Sm3InS6 (Pnnm), (310) surface by r²SCAN (remark: perhaps lowered by a distortion) → surface formation energy 0.82 J m⁻²
GdYGa2O6 (Pmc21) by r²SCAN → modulus of rigidity (G) 92 GPa, Young's modulus (Y) 240 GPa
Ho2In (P63/mmc), (10-12) surface by r²SCAN → WF 3.47 eV
NaSbBr4(101) surface (P2/c) by r2SCAN+rVV10 → surface formation energy 0.24 J m⁻²
BiAl7Ge8O28 (P1) by an optimally tuned hybrid (PBE-based) → tuned short-range exact-exchange admixture 33.7 %, position variance ⟨r²⟩ − ⟨r⟩² of the tuning Wannier function 0.89 Å²
ZrInAl (I41/amd) by r²SCAN → elongation of the Wulff shape 1, equilibrium morphology flatness 1.35, weighted surface energy γ̄ (Wulff shape) 1.312 J m⁻², energy of formation of a 5 nm nanocrystal -0.253 eV per atom, particle sphericity from the Wulff construction 0.92
LaSbO (P21/m) by r²SCAN → volume per atom 23.8 Å3/atom
Sr2Pd3(100) surface (Cmce), slab: large by RPBE → E_ads(C) from RPBE 3.10 eV, E_ads(O) from RPBE -0.31 eV, RPBE adsorption energy of C relative to that of O 3.417 eV
AlBO3 (Cc) by r²SCAN → total magnetic moment per atom 0.00 μB per atom
MgTiN2 (R-3m), Bi_Ti center by a hydrogen-like model (on r2SCAN's band mass) (remark: a hydrogen-like estimate) → donor depth below E_c 0.00 eV, min(E_T − E_V, E_C − E_T) for the deepest defect level 0.00 eV
β-Ga2O3 (C2/m), interstitial Li by a hydrogen-like model (on r2SCAN's band mass) (remark: a hydrogen-like estimate) → donor depth below E_c 0.03 eV, min(E_T − E_V, E_C − E_T) for the deepest defect level 0.03 eV
Cd8Si8Sb15N (C2) by HSEsol → volume per atom 27.7 Å3/atom
MnPt2Se6 (C2/m) by r2SCAN+rVV10 → modulus of rigidity (G) 25 GPa, Young's modulus (Y) 62 GPa
K2Na2Gd4Nb2O13 (C2/c) by r²SCAN → modulus of rigidity (G) 47 GPa, Young's modulus (Y) 122 GPa
AgW2SbO8 (C2/m), (010) surface by HSE06, with the vacuum from r2SCAN+rVV10 → HSE06 ionisation potential (IP) 6.46 eV, hybrid-functional (HSE06) electron affinity at the most stable facet 3.20 eV
V4AlSiC2 (P-6m2) by r²SCAN → total magnetic moment per atom 0.00 μB per atom